Simulation summary

Q: What does AM05 give for Al replacing Sn (9-fold site) in NaSn$_{5}$ (P$\bar{4}$2$_{1}$m) (1 in 20) (remark: doubtful: it includes the strain energy of another functional's geometry)?
A: The energy of substitution is 0.58 eV.

Task: estimate the DFT-LDA result for Mn replacing Mg (site 3 of 3) in ordered MgSe$_{0.4}$Te$_{0.6}$ (C2/m) (1 in 15).
Answer: energy of substitution 2.59 eV

Q: What does DFT (PBE) give for Sb replacing Si in SrSi$_{2}$ (P$\bar{3}$m1) (1 in 18) (remark: doubtful: it includes the strain energy of another functional's geometry)?
A: The energy of substitution is 0.50 eV.

Q: What does DFT (PBE) give for Hg replacing Ga in GaAlO$_{3}$ (R3c) (1 in 8)?
A: The energy of substitution is 6.27 eV.